Calculated properties

Formula; Symmetry; Functional; Result
BaAsP2; P-1, No. 2; PBEsol; "Hill shear modulus 24.17 GPa; VRH Young's modulus 61.45 GPa; highest zone-center phonon frequency of the computed cell 431.1 cm⁻¹; energy relative to the composition-weighted average of BaP3 and BaAs3 in their C2/m forms 11.86 meV/atom; VRH Poisson's ratio 0.271; polycrystalline longitudinal sound velocity 4.096 km s⁻¹"
Pt7NiZr; Fmm2, No. 42; SevenNet-0 (machine-learned potential); "Hill shear modulus 41.14 GPa; VRH Young's modulus 116.1 GPa; highest zone-center phonon frequency of the computed cell 173.4 cm⁻¹; energy relative to the composition-weighted average of ZrPt8 and ZrNi8 in their I4/mmm forms -13.66 meV/atom; VRH Poisson's ratio 0.411; polycrystalline longitudinal sound velocity 3.917 km s⁻¹"
Pb3STeSe; C2/m, No. 12; MACE-MPA-0 (machine-learned potential); "Hill shear modulus 20.22 GPa; VRH Young's modulus 51.87 GPa; highest zone-center phonon frequency of the computed cell 215.9 cm⁻¹; energy relative to the composition-weighted average of Pb3STe2 and Pb3SSe2 in their P-3m1 forms 13.49 meV/atom; VRH Poisson's ratio 0.282; polycrystalline longitudinal sound velocity 2.946 km s⁻¹"
GaGeSe; R-3m, No. 166; PET-OMat-S+D3(BJ) (machine-learned potential); "Hill shear modulus 21.78 GPa; VRH Young's modulus 54.74 GPa; elastic constant C11 98.37 GPa; elastic constant C12 29.49 GPa; elastic constant C13 13.03 GPa; elastic constant C33 51.91 GPa"
AuLaSi; Cmcm, No. 63; PET-OMAD-S (machine-learned potential); "Hill shear modulus 44.45 GPa; VRH Young's modulus 113.9 GPa; VRH Poisson's ratio 0.281; polycrystalline longitudinal sound velocity 4.040 km s⁻¹; speed of sound (shear waves, polycrystal) 2.231 km s⁻¹; elastic Debye temperature θD 261.9 K"
Sn2CuAu2Ni; Immm, No. 71; SevenNet-l3i5 (machine-learned potential); "Hill shear modulus 20.09 GPa; VRH Young's modulus 56.27 GPa; VRH Poisson's ratio 0.400; polycrystalline longitudinal sound velocity 3.268 km s⁻¹; speed of sound (shear waves, polycrystal) 1.333 km s⁻¹; elastic Debye temperature θD 170.0 K"
W2MoTaB2; Cmmm, No. 65; PET-OMat-S (machine-learned potential); "Hill shear modulus 154.6 GPa; VRH Young's modulus 392.1 GPa; highest zone-center phonon frequency of the computed cell 589.8 cm⁻¹; energy relative to the composition-weighted average of TaWB and MoWB in their P4/mbm forms 6.401 meV/atom; VRH Poisson's ratio 0.268; polycrystalline longitudinal sound velocity 5.809 km s⁻¹"
Ga4RhLaGe2; P4/mmm, No. 123; HSE06; "Hill shear modulus 28.95 GPa; VRH Young's modulus 78.71 GPa; elastic constant C11 130.5 GPa; elastic constant C12 80.09 GPa; elastic constant C13 69.33 GPa; elastic constant C33 141.5 GPa"